ZrP2O6F2 (P-3m1) was studied in rev-vdW-DF2, where its computed VBM–CBM gap equals 4.2 eV.
Within TM, Sc3AsTe (P21/m, No. 11) (remark: doubtful: it includes the strain energy of another functional's geometry) is found to have a formation energy of -1.1 eV atom⁻¹.
Within DFT-PBEsol, the (001) surface of BaTeS3 (Pnma, No. 62) (16.5 Å thick layer) is found to have a surface energy per unit area of 0.3 J m-2.
the strontium rhodium oxide SrRh2O6 (P-31m, No. 162) was studied in PBEsol+SOC, where its average DOS within approximately ±0.4 eV of the Fermi level equals 0.770 states/eV per atom, its largest on-site spin moment equals 0.501 μB and its maximum magnitude of the site-projected orbital moment equals 0.010 μB.
Within CAM-B3LYP, Hg2Zn2S2TeSe (Cm, No. 8) (remark: doubtful: it includes the strain energy of another functional's geometry) is found to have a ΔE_mix vs. Cm HgZnSSe and Cm HgZnSTe of 7.191 meV per atom.
Within PET-OMat-S (machine-learned potential), the (100) surface of Pd-Au-Cu compound Pd4Au2Cu5 (C2/m, No. 12) (6.4 Å thick layer) is found to have a surface energy per unit area of 1.5 J m-2.
The (110) surface of wurtzite-derived Mg2SbN3 (15.4 Å thick layer) was studied in DFT-r2SCAN, where its ionisation energy equals 5.6 eV.
Within DFT-HSE06, a Ga_{Sn} center in Ba-In-Ir-Sn compound BaIn2Ir4Sn4 (I-42m, No. 121) (1/12 substitution) is found to have a computed maximum gap around the Fermi energy of 0.319 eV and a computed electronic gap between occupied and empty levels of 0.000 eV.
The (10-10) surface of alpha2-trititanium aluminide (14.8 Å thick layer) was studied in DFT-PBEsol, where its surface energy per unit area equals 2.2 J m-2.
Within DFT-HSE06, In4Ga4As3Sb5 (Cm, No. 8) is found to have a computed maximum gap around the Fermi energy of 0.320 eV and a computed electronic gap between occupied and empty levels of 0.320 eV.
Within DFT-HSE06, a (100) film of Mg3Pt7 (about 14 Å thick ({110} on the underlying cubic axes), with Cd for the outermost Mg) is found to have a work function Φ of 4.5 eV.
Within DFT-r2SCAN, the Pt-Cu compound Pt2Cu3 (P42/m, No. 84) is found to have a cell parameter a of 5.840 Å, a lattice parameter c of 3.840 Å, a density of 14.73 g/cm³, a nearest-neighbor distance averaged over all atoms of 2.533 Å and a shortest interatomic contact of 2.491 Å.
A neutral B interstitial in CaPt3B (Pm) (30-atom cell) was studied in DFT-PBEsol, where its average DOS within approximately ±0.4 eV of the Fermi level equals 0.267 states/eV per atom.
An Au_{Fe} center in Fe-Ir compound FeIr3 (Pm-3m, No. 221) (1/8 substitution) was studied in DFT-PBEsol (remark: doubtful), where its cell parameter a equals 3.776 Å, its avg. dopant–NN distance (12 neighbors) equals 2.738 Å and its ΔV_atom/V_atom equals 2.699 %.
The (001) surface of LiCrGe2O6 (C2/c, No. 15) (5.1 Å thick layer) was studied in PBEsol+DMFT, where its largest long-lived d-shell local moment in the paramagnetic state equals 2.894 μB and its largest instantaneous d-shell moment m_inst equals 3.026 μB.
A neutral V_{Nb} center in Nb4InTe4Se4 (F-43m, No. 216) (periodic cell with 52 atoms) was studied in DFT-r2SCAN (remark: doubtful: the cells may differ in a second way, such as a distortion that only some of them made, so their differences needn't come from the stated change), where its average DOS within approximately ±0.4 eV of the Fermi level equals 0.483 states/eV per atom.
the silver tungsten selenide Ag2WSe4 (I-42m, No. 121) was studied in r2SCAN+rVV10, where its volume per atom equals 27 Å^3/atom.
LiBa2Sr2Bi3O12 (Fmmm, No. 69) was studied in DFT-PBEsol, where its directionally averaged hole effective mass (harmonic mean) equals 1.125 m₀.
Within DFT-HSE06, the (11-20) surface of Co-Cu-Al compound CoCu6Al (R-3m, No. 166) (8.0 Å thick layer) is found to have a magnetization M of 0.2 μB per atom.
The (001) surface of Yb-Au-In compound YbAuIn2 (Cmcm, No. 63) (11.3 Å thick layer) was studied in DFT-r2SCAN, where its work function Φ equals 4.2 eV.
Within DFT-HSE06, a neutral Re_{i} center in Mo3ReS4Se4 (Imm2, No. 44) (24-atom supercell, referenced to the pure elements) (remark: doubtful: it includes the strain energy of another functional's geometry) is found to have a formation energy E_f of 4.0 eV.
A sheet of Ti3VTe8 (R-3m) (2 layers) was studied in r2SCAN+D3(BJ), where its average DOS within approximately ±0.2 eV of the Fermi level equals 0.508 states/eV per atom, its spin polarisation of the electronic states near the Fermi level equals 53.54 % and its largest on-site spin moment equals 1.851 μB.
Within r2SCAN+D3(BJ)-ATM, a neutral V_{La} center in Ba-La-Pt compound BaLa2Pt (R-3m, No. 166) (periodic cell with 28 atoms) is found to have an average DOS within approximately ±0.4 eV of the Fermi level of 1.245 states/eV per atom.
The (10-10) surface of Sc-Ni-Al compound ScNiAl (P-62m, No. 189) (5.9 Å thick layer) was studied in DFT-r2SCAN, where its nearest-neighbor distance averaged over all atoms equals 2.501 Å, its slab thickness d between the centres of the outermost atoms equals 4.500 Å and its shortest interatomic contact equals 2.389 Å.